Calculated properties

According to MS2, a neutral P vacancy (site 2 of 5) in Ga3Al3P5As (P1) (24-atom cell) (remark: doubtful) has a total spin magnetic moment of the cell of 0.001 Bohr magnetons and a maximum local spin moment of 0.000 Bohr magnetons.

At the PBE level, a neutral Bi-on-Mn antisite (site 1 of 2) in MnBi2Se4 (P-1) (28-atom cell) (remark: not the ground state; doubtful: the moment doesn't fit the electron count, so bands are partly filled on this k-mesh) shows a total spin magnetic moment of the cell of 14.62 Bohr magnetons and a maximum local spin moment of 4.580 Bohr magnetons.

According to PBEsol, an antimony substitutional on germanium in ordered CdZnSi$_{0.5}$Ge$_{0.5}$S$_{4}$ (C2/m, monoclinic) (site fraction 1/4) (remark: doubtful: the moment doesn't fit the electron count, so bands are partly filled on this k-mesh) has a total spin magnetic moment of the cell of 0.750 Bohr magnetons and a maximum local spin moment of 0.121 Bohr magnetons.

According to PBEsol, a germanium substitutional on aluminum (site 1 of 2) in ordered AlTa$_{0.5}$Nb$_{0.5}$O$_{4}$ (Cm, monoclinic) (site fraction 1/6) has a total spin magnetic moment of the cell of 1 Bohr magnetons and a maximum local spin moment of 0.163 Bohr magnetons.